r2SCAN+rVV10 predicts that SmCr4Al8 [I4/mmm] has a bulk modulus B of 99 GPa.
r²SCAN predicts that MnCo3Si4 [R3] has a bulk modulus B of 229 GPa.
r²SCAN gives Hf3N2 [Immm] a bulk modulus B of 215 GPa.
r²SCAN predicts that Ta4W2Mo3 [P-3m1] has a bulk modulus B of 251 GPa.
r2SCAN+rVV10 predicts that Sr2CuO3 [Immm] has a bulk modulus B of 112 GPa.
r2SCAN+rVV10 gives Y2IrGa3 [Pmc21] a bulk modulus B of 106 GPa.
r2SCAN+U predicts that ordered Ba0.125Sr0.875CuF4 [I422] has a bulk modulus B of 71 GPa.
r²SCAN predicts that Ag16Zn8MoSi7O32 [P1] has a bulk modulus B of 97 GPa.
r2SCAN+rVV10 gives Th2Al [I4/mcm] a bulk modulus B of 71 GPa.
r²SCAN gives TeSO4 [Cc] a bulk modulus B of 25 GPa.
r2SCAN+rVV10 gives Cs2Ga2As2O [C2/m] a bulk modulus B of 35 GPa.
r2SCAN+rVV10 predicts that Ti11O18 [P1] has a bulk modulus B of 211 GPa.